{"formula": "SrYPtGa", "sg": "Amm2", "case": "at the lattice parameters of CaYPtGa", "xc": "LDA", "remark": "doubtful: it relaxed to a cell whose proportions differ from the given one's by over 8%", "calculated band gap Eg [eV]": 0.00}
{"formula": "CdZn5S4Se2", "sg": "P3m1", "case": "+2.25% shear strain between [0001] and [11-20]", "xc": "r2SCAN", "remark": "without LO-TO splitting", "highest phonon wavenumber at q = 0 (without LO–TO splitting) [1/cm]": 340}
{"formula": "Mn2CoIn", "sg": "P4mm", "xc": "HSE06", "remark": "doubtful: it relaxed to a cell whose proportions differ from the given one's by over 8%", "calculated band gap Eg [eV]": 0.00}
{"formula": "TlPS2Se2", "sg": "P1", "xc": "PET-MAD-S 1.6 (machine-learned potential)", "B0 [GPa]": 19}